DFT results

Ru₂NiBa₃O₉ [P3̄m1] / HSE06 / theoretical energy gap 2.5 eV